DFT results

[HSE06//r2SCAN+rVV10] initially bare Si(100), with buckled dimers (p(2×2)), after adsorbing 5.1 Br per nm², reaction HBr(g) → Br(surface) + 1/2 H2(g), 1.18 nm² cell (remark: r2SCAN+rVV10 missed its lab check on metals): ΔEr averaged over coverage from 0 to this value = -1.73 eV
[rev-vdW-DF2//r2SCAN+rVV10] S/Al(111) with 7.3 S atoms nm⁻² adsorbed on the originally clean surface, reaction 1/2 S2(g) → S(surface), cell area 0.83 nm² (remark: r2SCAN+rVV10 missed its lab check; a rebuilt layer, which a real surface needn't reach): ΔEr averaged over coverage from 0 to this value = -2.50 eV, interval-averaged reaction energy (coverage from 4.8/nm² to the current coverage) = -2.53 eV
[HSE06//r2SCAN+rVV10] reorganized amorphous Al2O3 surface with OH termination after HCl adsorption to a coverage of 7.2 nm⁻², reaction HCl(g) → HCl(surface, split or whole), cell area 1.11 nm² (remark: not checked against measurements; a rebuilt layer, which a real surface needn't reach; one patch of a glass that a learned potential made): ΔEr averaged over coverage from 0 to this value = -0.66 eV, interval-averaged reaction energy (coverage from 5.4/nm² to the current coverage) = -0.18 eV
[HSE06//r2SCAN+rVV10] fluorinated (110) surface of rutile SnO2 bearing 4.7 terminal and 4.7 bridging F atoms per nm², following uptake of 1.6 HF molecules per nm², reaction HF(g) → HF(surface, split or whole), cell area 1.29 nm² (remark: not checked against measurements; sensitive to the slab's thickness): ΔEr averaged over coverage from 0 to this value = -0.25 eV, interval-averaged reaction energy (coverage from 0.8/nm² to the current coverage) = -0.26 eV
[RPBE//r2SCAN+rVV10] F/Mo(110) with 14.3 F atoms nm⁻² adsorbed on the originally clean surface, reaction 1/2 F2(g) → F(surface), cell area 0.84 nm² (remark: r2SCAN+rVV10 missed its lab check): ΔEr averaged over coverage from 0 to this value = -3.53 eV, interval-averaged reaction energy (coverage from 10.7/nm² to the current coverage) = -3.21 eV
[RPBE//r2SCAN+rVV10] initially bare Pd(111), after adsorbing 15.3 H per nm², reaction 1/2 H2(g) → H(surface), 0.79 nm² cell (remark: r2SCAN+rVV10 missed its lab check; its electronic state is in doubt; r2SCAN+rVV10's magnetism here may be an artefact): ΔEr averaged over coverage from 0 to this value = -0.30 eV, interval-averaged reaction energy (coverage from 11.5/nm² to the current coverage) = -0.23 eV
[rev-vdW-DF2//r2SCAN+rVV10] N/Cu(110) with 1.4 N atoms nm⁻² adsorbed on the originally clean surface, reaction NH3(g) → N(surface) + 3/2 H2(g), cell area 0.72 nm² (remark: r2SCAN+rVV10 missed its lab check): ΔEr averaged over coverage from 0 to this value = 1.76 eV
[r2SCAN+rVV10] rearranged form of bare monoclinic HfO2(001), after replacing 2.8 O per nm² by 2 Cl each, reaction O(surface) + Cl2(g) → 2 Cl(surface) + 1/2 O2(g), 1.05 nm² cell (remark: not checked against measurements; a rebuilt layer, which a real surface needn't reach): ΔEr averaged over coverage from 0 to this value = -1.43 eV
[RPBE//r2SCAN+rVV10] H/Ni(111) with 9.6 H atoms nm⁻² adsorbed on the originally clean surface, reaction H(g) → H(surface), cell area 0.62 nm² (remark: r2SCAN+rVV10 missed its lab check; its electronic state is in doubt): ΔEr averaged over coverage from 0 to this value = -2.68 eV
[RPBE//r2SCAN+rVV10] initially clean Ge(100)-p(2×2) with buckled dimers after adsorption of 18.8 O atoms per nm², reaction O(g) → O(surface), cell area 1.28 nm² (remark: r2SCAN+rVV10 missed its lab check on metals; a rebuilt layer, which a real surface needn't reach): ΔEr averaged over coverage from 0 to this value = -5.15 eV
[RPBE//r2SCAN+rVV10] N/Ir(111) with 1.3 N atoms nm⁻² adsorbed on the originally clean surface, reaction 1/2 N2(g) → N(surface), cell area 0.76 nm² (remark: r2SCAN+rVV10 missed its lab check): ΔEr averaged over coverage from 0 to this value = 0.16 eV
[RPBE//r2SCAN+rVV10] rearranged form of amorphous SiO2 with F, after replacing 4.1 O per nm² by 2 F each, reaction O(surface) + F2(g) → 2 F(surface) + 1/2 O2(g), 1.45 nm² cell (remark: not checked against measurements; a rebuilt layer, which a real surface needn't reach; one patch of a glass that a learned potential made): ΔEr averaged over coverage from 0 to this value = -3.89 eV
[rev-vdW-DF2//r2SCAN+rVV10] InP(110) surface carrying 1.4 adsorbed chlorine atoms per nm², with no adsorbates beforehand, reaction HCl(g) → Cl(surface) + 1/2 H2(g), cell area 1.47 nm² (remark: r2SCAN+rVV10 missed its lab check on metals): ΔEr averaged over coverage from 0 to this value = -0.70 eV
[rev-vdW-DF2//r2SCAN+rVV10] amorphous InGaZnO4 with 0.9 S-for-O substitutions per nm² on its originally clean surface, reaction O(surface) + H2S(g) → S(surface) + H2O(g), cell area 1.16 nm² (remark: not checked against measurements; one patch of a glass that a learned potential made): ΔEr averaged over coverage from 0 to this value = -1.37 eV
[HSE06//r2SCAN+rVV10] initially bare β-Si3N4(10-10), after adsorbing 3.0 Cl per nm², reaction Cl(g) → Cl(surface), 1.32 nm² cell (remark: not checked against measurements; a rebuilt layer, which a real surface needn't reach): ΔEr averaged over coverage from 0 to this value = -4.37 eV
[RPBE//r2SCAN+rVV10] initially bare AlN(10-10), after adsorbing 6.5 Cl per nm², reaction HCl(g) → Cl(surface) + 1/2 H2(g), 0.93 nm² cell (remark: not checked against measurements; a rebuilt layer, which a real surface needn't reach): ΔEr averaged over coverage from 0 to this value = -0.98 eV
[RPBE//r2SCAN+rVV10] TiN(111), with a full layer of O in the places of the next N, after adsorbing 19.4 Cl per nm², reaction Cl(g) → Cl(surface), cell area 0.93 nm² (remark: not checked against measurements; a rebuilt layer, which a real surface needn't reach): ΔEr averaged over coverage from 0 to this value = -2.18 eV
[RPBE//r2SCAN+rVV10] NiAl(110) surface carrying 8.7 adsorbed chlorine atoms per nm², with no adsorbates beforehand, reaction 1/2 Cl2(g) → Cl(surface), cell area 0.92 nm² (remark: r2SCAN+rVV10 missed its lab check): ΔEr averaged over coverage from 0 to this value = -1.51 eV, interval-averaged reaction energy (coverage from 4.3/nm² to the current coverage) = -1.54 eV
[r2SCAN+rVV10] initially bare Si0.5Ge0.5(100), with buckled dimers (p(2×2)), after adsorbing 6.5 F per nm², reaction HF(g) → F(surface) + 1/2 H2(g), cell area 1.23 nm² (remark: this method missed its lab check on metals; a rebuilt layer, which a real surface needn't reach; one random arrangement of the alloy): ΔEr averaged over coverage from 0 to this value = -1.69 eV
[rev-vdW-DF2//r2SCAN+rVV10] initially clean m-ZrO2(-111) with an adsorbed HF density of 1.5 × 10¹⁴ cm⁻², reaction HF(g) → HF(surface, split or whole), cell area 1.33 nm² (remark: not checked against measurements): ΔEr averaged over coverage from 0 to this value = -1.87 eV, interval-averaged reaction energy (coverage from 0.8/nm² to the current coverage) = -1.84 eV
[r2SCAN+rVV10] initially bare anatase TiO2(101), after replacing 2.6 O per nm² by 2 Cl each, reaction O(surface) + 2 HCl(g) → 2 Cl(surface) + H2O(g), 1.16 nm² cell (remark: not checked against measurements): ΔEr averaged over coverage from 0 to this value = -1.06 eV, interval-averaged reaction energy (coverage from 1.7/nm² to the current coverage) = -1.13 eV
[HSE06//r2SCAN+rVV10] initially bare wurtzite ZnO(10-10) with 1.5 × 10¹⁴ O cm⁻² each replaced by 2 Cl, reaction O(surface) + Cl2(g) → 2 Cl(surface) + 1/2 O2(g), cell area 1.34 nm² (remark: not checked against measurements): ΔEr averaged over coverage from 0 to this value = -1.59 eV